At the PBEsol on r2SCAN+rVV10 geometries level, a tetragonal P4mm PbZr$_{0.5}$Ti$_{0.5}$O$_{3}$(001) ferroelectric capacitor with Ni(001) electrodes under short-circuit boundary conditions (16 cation planes thick, ending in (Zr,Ti)O2 below and PbO above, ordered alloy, fcc Ni strained to fit the film, single domain, polarized away from the top interface) (remark: not checked against measurements; an interface reacted; carriers spilled into the film in r2SCAN+rVV10, so barriers and fields reflect a pinned band edge, not the interface) shows an out-of-plane internal field E$_{int}$ in the film (positive if parallel to the polarization) of -3.7 MV/cm. According to r2SCAN+rVV10, a ferroelectric Pca2_1 ZrO$_{2}$(111) film sandwiched between Ru(0001) electrodes under short-circuit conditions (6 cation planes thick, hcp Ru strained to fit the film, abrupt single-domain model, polarization counted from cubic fluorite, with 1/2 O removed and 1/2 N added for each outermost cation at its top interface, polarized toward the top interface) (remark: not checked against measurements) has an out-of-plane internal field E$_{int}$ in the film (positive if parallel to the polarization) of -1.0 MV/cm. According to PBEsol on r2SCAN+rVV10 geometries, a shorted capacitor of wurtzite AlN (0001) between Pt(111) electrodes (8 cation planes thick, fcc Pt strained to fit the film, abrupt single-domain model, with 1 N removed and 1 O added for each outermost cation at its top interface, polarized away from the top interface) (remark: not checked against measurements; an electrode reconstructed) has an out-of-plane internal field E$_{int}$ in the film (positive if parallel to the polarization) of 3.4 MV/cm. At the TASK on r2SCAN+rVV10 geometries level, a ferroelectric Pca2_1 Hf$_{0.5}$Zr$_{0.5}$O$_{2}$(001) film sandwiched between W(110) electrodes under short-circuit conditions (8 cation planes thick, ordered alloy, bcc W strained to fit the film, abrupt single-domain model, polarization counted from cubic fluorite, with 1/2 O removed for each outermost cation at its top interface, polarized away from the top interface) (remark: not checked against measurements) shows an out-of-plane internal field E$_{int}$ in the film (positive if parallel to the polarization) of 3.2 MV/cm. According to TASK on r2SCAN+rVV10 geometries, the short-circuited TaN(111)/Pca2_1-Hf$_{0.5}$Zr$_{0.5}$O$_{2}$(001)/TaN(111) heterostructure with each electrode terminated by its Ta plane (8 cation planes, ordered alloy model, TaN in the rock-salt structure strained to fit the film, abrupt interfaces with a single polar domain, P counted from cubic fluorite, 1/2 O taken out for each outermost cation at the top interface, polarized away from the top interface) (remark: not checked against measurements; an electrode reconstructed) has an out-of-plane internal field E$_{int}$ in the film (positive if parallel to the polarization) of 3.5 MV/cm. According to LDA on r2SCAN+rVV10 geometries, a shorted capacitor of polar (Pca21) Hf0.5Zr0.5O2 (111) between Re(0001) electrodes (6 cation planes thick, ordered alloy, hcp Re strained to fit the film, abrupt single-domain model, polarization counted from cubic fluorite) (remark: not checked against measurements) has an out-of-plane internal field E$_{int}$ in the film (positive if parallel to the polarization) of 0.9 MV/cm. At the LDA on r2SCAN+rVV10 geometries level, a shorted capacitor of polar (Pca21) Hf0.5Zr0.5O2 (001) between Mo(110) electrodes (8 cation planes thick, ordered alloy, bcc Mo strained to fit the film, abrupt single-domain model, polarization counted from cubic fluorite, with Ti in place of all the outermost cations at its top interface, polarized away from the top interface) (remark: not checked against measurements) shows an out-of-plane internal field E$_{int}$ in the film (positive if parallel to the polarization) of 2.0 MV/cm. According to TASK on r2SCAN+rVV10 geometries, the short-circuited Pt/o-Hf$_{0.5}$Zr$_{0.5}$O$_{2}$/Pt heterostructure (polar Pca2_1 phase, all layers (111)-oriented) (6 cation planes thick, ordered alloy, fcc Pt strained to fit the film, abrupt single-domain model, polarization counted from cubic fluorite, with Ta in place of all the outermost cations and 1/2 O added for each outermost cation at its top interface, polarized toward the top interface) (remark: not checked against measurements; an electrode reconstructed) has an out-of-plane internal field E$_{int}$ in the film (positive if parallel to the polarization) of -2.1 MV/cm. According to RPBE on r2SCAN+rVV10 geometries, the short-circuited HfN(111)/Pca2_1-Hf$_{0.5}$Zr$_{0.5}$O$_{2}$(001)/HfN(111) heterostructure with each electrode terminated by its Hf plane (abrupt monodomain MFM stack, ordered alloy of 8 cation layers, rs-HfN strained to the ferroelectric's lattice, P with respect to cubic fluorite) (remark: not checked against measurements; the electrode is strained by up to 5.3%; the film became distorted at an interface) has an out-of-plane internal field E$_{int}$ in the film (positive if parallel to the polarization) of -2.8 MV/cm. According to RPBE on r2SCAN+rVV10 geometries, the short-circuited TiN(111)/Pca2_1-HfO$_{2}$(001)/TiN(111) heterostructure with each electrode terminated by its Ti plane (10 cation layers, rock-salt TiN strained to match the film, abrupt interfaces, single domain, polarization referenced to cubic fluorite) (remark: not checked against measurements) has an out-of-plane internal field E$_{int}$ in the film (positive if parallel to the polarization) of 0.4 MV/cm. According to r2SCAN+rVV10, a short-circuited Mo(110)/wurtzite Al$_{0.67}$Sc$_{0.33}$N(0001)/Mo(110) capacitor (8 cation planes thick, ordered alloy with zigzag chains of the rarer cation, bcc Mo strained to fit the film, abrupt single-domain model, with Pt in place of the metal of the electrode's first plane at its top interface, polarized toward the top interface) (remark: not checked against measurements; an electrode reconstructed) has an out-of-plane internal field E$_{int}$ in the film (positive if parallel to the polarization) of 3.3 MV/cm. According to LDA on r2SCAN+rVV10 geometries, a short-circuited Pt(111)/wurtzite Al$_{0.67}$Sc$_{0.33}$N(0001)/Pt(111) capacitor (t = 8 cation planes, chain-ordered alloy with zigzag chains of the less abundant cation, fcc Pt lattice-matched to the film by strain, abrupt single-domain model, 1 ML W replacing the outermost electrode plane at the top interface, P away from the top interface) (remark: not checked against measurements) has an out-of-plane internal field E$_{int}$ in the film (positive if parallel to the polarization) of 8.2 MV/cm. According to PBEsol on r2SCAN+rVV10 geometries, a shorted capacitor of wurtzite Al0.75Y0.25N (0001) between Zr-ended ZrN(111) electrodes (8 cation planes thick, ordered alloy with zigzag chains of the rarer cation, rock-salt ZrN strained to fit the film, abrupt single-domain model) (remark: not checked against measurements; carriers spilled into the film in r2SCAN+rVV10, so barriers and fields reflect a pinned band edge, not the interface) has an out-of-plane internal field E$_{int}$ in the film (positive if parallel to the polarization) of 8.5 MV/cm. According to self-consistent HSE06 on r2SCAN+rVV10 geometries, the short-circuited Rh/o-Hf$_{0.5}$Zr$_{0.5}$O$_{2}$/Rh heterostructure (polar Pca2_1 phase, all layers (001)-oriented) (8 cation layers, ordered cation arrangement, fcc rhodium pseudomorphic to the film, single ferroelectric domain, abrupt junctions, P relative to centrosymmetric cubic fluorite) (remark: not checked against measurements; the electrode is strained by up to 6.2%; an electrode reconstructed; a hybrid is unreliable in the metal) has an out-of-plane internal field E$_{int}$ in the film (positive if parallel to the polarization) of 3.9 MV/cm. According to PBEsol on r2SCAN+rVV10 geometries, a shorted capacitor of tetragonal (P4mm) BaTiO3 (001) between Pt(001) electrodes (17 cation planes thick, ending in TiO2, fcc Pt strained to fit the film, abrupt single-domain model, with Al in place of all the outermost cations at its top interface, polarized toward the top interface) (remark: not checked against measurements; carriers spilled into the film in r2SCAN+rVV10, so barriers and fields reflect a pinned band edge, not the interface) has an out-of-plane internal field E$_{int}$ in the film (positive if parallel to the polarization) of -1.5 MV/cm. At the RPBE on r2SCAN+rVV10 geometries level, a shorted capacitor of tetragonal (P4mm) KNbO3 (001) between Rh(001) electrodes (16 cation planes thick, ending in NbO2 below and KO above, fcc Rh strained to fit the film, abrupt single-domain model, polarized toward the top interface) (remark: not checked against measurements; sensitive to the k-mesh; a band edge is near the Fermi level in r2SCAN+rVV10, so carriers may spill into the film) shows an out-of-plane internal field E$_{int}$ in the film (positive if parallel to the polarization) of -0.5 MV/cm. At the LDA on r2SCAN+rVV10 geometries level, the short-circuited TiN(111)/Pca2_1-ZrO$_{2}$(001)/TiN(111) heterostructure with each electrode terminated by its Ti plane (8 cation planes thick, rock-salt TiN strained to fit the film, abrupt single-domain model, polarization counted from cubic fluorite, with 1/2 O added and 1/2 H added for each outermost cation at its top interface, polarized toward the top interface) (remark: not checked against measurements) shows an out-of-plane internal field E$_{int}$ in the film (positive if parallel to the polarization) of -0.7 MV/cm. According to r2SCAN+rVV10, a short-circuited Ag(111)/wurtzite Ga$_{0.67}$Sc$_{0.33}$N(0001)/Ag(111) capacitor (8-cation-layer monodomain film, zigzag-chain ordering of the minority cation, abrupt interfaces, face-centered cubic silver strained to match) (remark: not checked against measurements) has an out-of-plane internal field E$_{int}$ in the film (positive if parallel to the polarization) of -4.4 MV/cm. According to RPBE on r2SCAN+rVV10 geometries, a shorted capacitor of polar (Pca21) Hf0.5Zr0.5O2 (001) on Ti-ended TiN(111) and under Pd(111) (8 cation planes thick, ordered alloy, rock-salt TiN and fcc Pd strained to fit the film, abrupt single-domain model, polarization counted from cubic fluorite, polarized away from the top interface) (remark: not checked against measurements; the top electrode is strained by up to 5.4%; the film became distorted at an interface) has an out-of-plane internal field E$_{int}$ in the film (positive if parallel to the polarization) of -8.9 MV/cm. At the LDA on r2SCAN+rVV10 geometries level, the short-circuited Ir/o-Hf$_{0.5}$Zr$_{0.5}$O$_{2}$/Ir heterostructure (polar Pca2_1 phase, all layers (111)-oriented) (6 cation planes thick, ordered alloy, fcc Ir strained to fit the film, abrupt single-domain model, polarization counted from cubic fluorite, with 1/2 H added for each outermost cation at its top interface, polarized toward the top interface) (remark: not checked against measurements) shows an out-of-plane internal field E$_{int}$ in the film (positive if parallel to the polarization) of -0.6 MV/cm. At the PBEsol on r2SCAN+rVV10 geometries level, a shorted capacitor of tetragonal (P4mm) PbZr0.5Ti0.5O3 (001) between Ir-ended IrAl(001) electrodes (16 cation planes thick, ending in (Zr,Ti)O2 below and PbO above, ordered alloy, CsCl-type IrAl strained to fit the film, abrupt single-domain model, polarized away from the top interface) (remark: not checked against measurements; the electrode is strained by up to 5.7%; carriers spilled into the film in r2SCAN+rVV10, so barriers and fields reflect a pinned band edge, not the interface) shows an out-of-plane internal field E$_{int}$ in the film (positive if parallel to the polarization) of -4.4 MV/cm. At the LDA on r2SCAN+rVV10 geometries level, a shorted capacitor of wurtzite Al0.75Y0.25N (0001) between Hf-ended HfN(111) electrodes (8 cation planes thick, ordered alloy with zigzag chains of the rarer cation, rock-salt HfN strained to fit the film, abrupt single-domain model) (remark: not checked against measurements) shows an out-of-plane internal field E$_{int}$ in the film (positive if parallel to the polarization) of 2.7 MV/cm. According to PBEsol on r2SCAN+rVV10 geometries, a shorted capacitor of wurtzite AlN (0001) between Ti-ended TiN(111) electrodes (8 cation planes thick, rock-salt TiN strained to fit the film, abrupt single-domain model, with 1/3 N removed for each outermost cation at its top interface, polarized toward the top interface) (remark: not checked against measurements; sensitive to spin) has an out-of-plane internal field E$_{int}$ in the film (positive if parallel to the polarization) of -1.8 MV/cm. According to RPBE on r2SCAN+rVV10 geometries, a shorted capacitor of wurtzite Zn0.67Mg0.33O (0001) between Hf(0001) electrodes (8 cation planes thick, ordered alloy with zigzag chains of the rarer cation, hcp Hf strained to fit the film, single domain) (remark: not checked against measurements; an interface reacted; a band edge is near the Fermi level in r2SCAN+rVV10, so carriers may spill into the film) has an out-of-plane internal field E$_{int}$ in the film (positive if parallel to the polarization) of 0.9 MV/cm.